Calculations on a single Nb adatom on α-cristobalite SiO2(101) with 4.9 single silanols per nm² (unreacted with the surface) with HSE06+D3(BJ)//r²SCAN+rVV10 (remark: the same calculation in r2SCAN+rVV10 missed its lab check; rests on an intact structure that is metastable against reacting with the surface) yield an adatom binding energy Eb, free-atom reference (positive = bound) of 1.06 eV. Calculations on the (Ti_Hf–Zr_Hf) defect complex in m-HfO2 (charge -1, spin 1/2, about C1 symmetry, nucleus: O with 2 Hf at 2.00 to 2.09 Å and 1 Ti at 2.05 Å, 2.05 Å from the atom with the most spin) with DD-PBE0 on HSE06 geometries yield an isotropic ¹⁷O hyperfine constant A_iso of 4.27 MHz, an electron–nuclear dipolar coupling constant T for ¹⁷O (A∥ = A_iso + 2T) of -2.14 MHz, a quadrupolar coupling constant χ of oxygen-17 of 0.91 MHz and a net spin within the atom's Voronoi cell of 0.018 electrons. With LAK on r²SCAN geometries, we obtain for an O atom (bonded to 2 Ga; to 1 In and 2 Ga without the defect; 2.58 Å from the defect) at an O vacancy with one H 3.7 Å away (charge -1; as H on metal; the missing O was bonded to 1 In, 1 Ga and 1 Zn; the metals nearest to the vacant site are In at 2.2 Å, In at 2.6 Å, Ga at 3.3 Å, Zn at 3.6 Å and Ga at 3.8 Å) in amorphous phase of In-Ga-Zn-O with 2:1:1 cation stoichiometry (remark: such values missed their lab check; a learned potential made the glass; it may ionize in a larger cell; metals trap two of the electrons, and in HSE06 such forms are almost never as stable as charge +1; includes a lasting rearrangement of the glass) a ¹⁷O C_Q of 3.95 MHz. With RPBE//rev-vdW-DF2, we obtain for CH3OH adsorbed on Mo(110) precovered with 6.2 I per nm² (1.12 nm² cell) (remark: the same calculation in rev-vdW-DF2 missed its lab check on clean surfaces) a binding energy to the surface (negative if bound) of 0.38 eV and an adsorption energy relative to that on the clean surface (positive = destabilized) of 0.66 eV. With DFT (PBEsol), we obtain for the band of the C-H stretch of CH2 bonded to C and N (the higher in wavenumber of 2 such; one mode per cell) at the reacting site after the step Si-H* + Hf(NEtMe)4 → Si-NEtMe* + HfH(NEtMe)3 on H-terminated Si(100)-(2×1) (one H per dimer atom) (computational cell 1.2 nm² in area) (remark: not checked against measurements; the product may have lower forms) an infrared band strength per cell for out-of-plane polarisation of 5.0 km/mol. Calculations on the nearest metal to an H on metal at an O vacancy holding one H (charge -1; with two electrons trapped on metals) in amorphous phase of In-Ga-Zn-O with 5:1:6 cation stoichiometry with HSE06 ΔSCF on r²SCAN geometries (remark: not checked against measurements; a learned potential made the glass; without the cell's charged background, about 0.2 eV higher per unit of positive charge; most sites may ionize in a larger cell; some sites include a lasting rearrangement of the glass; most sites are probably less stable than at charge +1) yield an average In 3d binding energy shift for 8 sites occupied by In, with respect to the In average in the defect-free film of -0.09 eV, a minimum In 3d core-level shift (CLS) across 8 In sites, referenced to the mean In binding energy in the defect-free film of -0.51 eV and an In 3d core-level shift (CLS) from the mean In 3d BE of the defect-free film, maximum across the 8 sites that are In of 0.23 eV. With r²SCAN+rVV10, we obtain for the band of the bend of OH bonded to two Al (the 6th highest in wavenumber of 7 such; 3 modes per cell) at the reacting site before the step O-H* + (O)2MoF4* → (O)3MoF3* + HF (earlier: MoF6 binds at O-H and loses F as HF, then the grafted group loses F as HF to another O-H) on hydroxyl-terminated α-Al2O3(0001) (15.3 μ-OH/nm²) (computational cell 1.4 nm² in area) (remark: not checked against measurements; less sure, as it couples to atoms that were held) an infrared band strength per cell for out-of-plane polarisation of 30 km/mol. With PBEsol ΔSCF on r²SCAN+rVV10 geometries, we obtain for a C atom (in C3H9Si; bonded to 3 H and Si; one of 3 alike) of reacted SiMe3Cl (split into C3H10OSi (with OH from the slab, with no bond to the surface) and Cl (on Ga)) on OH/H-terminated GaN(10-10) (one OH on each top-layer Ga, one H on each top-layer N) (coverage 1.01 × 10¹⁴ cm⁻²) (remark: not checked against measurements; other products may be lower) a ΔEB(C 1s) relative to C bound to one Si and 3 H in gaseous (CH3)3SiCl of -1.41 eV. With r2SCAN meta-GGA, we obtain for an O atom (bonded to 2 Ga and 1 Zn; 2.73 Å from the defect) at interstitial H (charge -1; as H on metal; nearest metals Ga at 1.5 Å, Ga at 2.7 Å, Ga at 2.8 Å, Ga at 3.2 Å and Zn at 3.3 Å) in low-density a-InGaZnO4 model with ρ = 5.53 g·cm⁻³ (remark: such values missed their lab check; a learned potential made the glass; usually not the lowest form at this charge; includes a lasting rearrangement of the glass) a ¹⁷O C_Q of 4.18 MHz and a ηQ of 0.54. Calculations on the band of the rock of CH2 bonded to C and two Ru (mixed with the wag of CH2 bonded to C and two Ru; twist of CH2 bonded to C and two Ru; the highest in wavenumber of 3 such; one mode per cell) at the reacting site after the step Et* → CH2=CH2* + H* (earlier: Et is adsorbed alone) on clean Ru(0001) surface (computational cell 1.0 nm² in area) with r²SCAN+rVV10 (remark: not checked against measurements; the product may have lower forms) yield an infrared band strength per cell for out-of-plane polarisation of 0.0 km/mol. Calculations on an O atom (neighbours Ga at 1.81 Å (which has 4 O), Ga at 1.86 Å (4 O)) in amorphous phase of In-Ga-Zn-O with 1:2:1 cation stoichiometry (non-defective cell, melt-quench realization 8) with HSE06 ΔSCF on r²SCAN geometries (remark: not checked against measurements; a learned potential made the glass) yield an O 1s core-level binding energy shift relative to the O average in the defect-free film of 0.32 eV. With PBEsol at r²SCAN's lattice, we obtain for the (Mg_Ga–O_As) defect complex in zinc-blende GaAs (F-43m, cubic) (charge 0, Cs symmetry, local vibrational mode: the 3rd highest of 4, shared by the defect's Mg and O) a harmonic frequency calculated in the 64-atom host supercell with one k-point of 321 1/cm.